Simulation summary

Q: What does r2SCAN meta-GGA give for the (100) surface of CoGe2 (space group C2/m) (7.2 Å film)?
A: The vacuum work function is 4.69 eV.

Task: estimate the HSE06 hybrid DFT result for 6R-calcium disilicide(112̄0) (thickness t = 7.7 Å).
Answer: vacuum work function 3.53 eV

Task: estimate the DFT-LDA result for the (110) surface of TaPt (space group P4/nmm) (11.8 Å film).
Answer: vacuum work function 4.70 eV

Task: estimate the r2SCAN meta-GGA result for IrCo(101̄1) (space group R3̄m) (thickness t = 4.5 Å).
Answer: vacuum work function 5.05 eV

Q: What does r2SCAN meta-GGA give for a (101̄1) slab of Ni₂AuIn₄ (thickness: approx. 7 Å, indexing: ordered cell, substitution: Sn for outermost In)?
A: The vacuum work function is 4.28 eV.

Task: estimate the r2SCAN meta-GGA result for RhCoP(100) (space group P4/nmm) (thickness t = 8.8 Å).
Answer: vacuum work function 4.94 eV

Task: estimate the HISS result for the (001) surface of CoGa2 (space group Cmcm) (22.4 Å film).
Answer: vacuum work function 4.16 eV

Task: estimate the MS-PBEl result for LaYAgCu(110) (space group F4̄3m) (thickness t = 5.1 Å).
Answer: vacuum work function 2.76 eV